DFT results

Q: What does DFT-HSE06 give for a neutral Pt vacancy (site 3 of 4) in Nb2Pt9Al (P4/mmm) (24-atom cell, from the pure elements) (remark: doubtful: it includes the strain energy of another functional's geometry)?
A: The defect formation energy is 2.31 eV.

Task: estimate the AM05 result for neutral antisite Te on the S sublattice (TeS) (site 2 of 4) in monoclinic In3GaS4Te2 (Cm, #8) (30-atom cell, from the pure elements) (remark: doubtful: it includes the strain energy of another functional's geometry).
Answer: defect formation energy 0.49 eV

Task: estimate the DFT (LDA) result for tetragonal VPt6Pd (P4/mmm, #123).
Answer: mean density of states in a window of roughly ±0.4 eV centred on EF 1.109 states/eV per atom

Q: What does DFT-PBEsol give for monoclinic MgCd3S2Te2 (Cm, #8)?
A: The bulk modulus K is 48 GPa.

Q: What does r2SCAN+rVV10 give for neutral antisite Al on the Zr sublattice (AlZr) in tetragonal Zr2Co2Al (P4/mbm, #127) (30-atom cell)?
A: The mean density of states in a window of roughly ±0.4 eV centred on EF is 0.922 states/eV per atom.

Task: estimate the HISS result for a (010) film of manganese(II) orthogermanate (about 14 Å thick, with Zn for the outermost Mn).
Answer: total magnetic moment per atom 0.95 Bohr magnetons per atom

Task: estimate the DFT-HSE06 result for a (110) slab of tetragonal Ta3W4Mo (P4/mmm, #123) (11.3 Å film) (remark: doubtful: it includes the strain energy of another functional's geometry).
Answer: surface energy γ 3.33 J/m2

Q: What does r2SCAN+D3(BJ) give for a sheet of InGa3Te2Se2 (Cm) (2 layers) (remark: doubtful)?
A: The CBM depth below vacuum is 4.61 eV.